Calculated properties

Ti-W-Ru compound TiWRu2 [P4/mmm], (110) face, 6.3 Å thick by GGA-PBEsol -> work function Φ 4.64 eV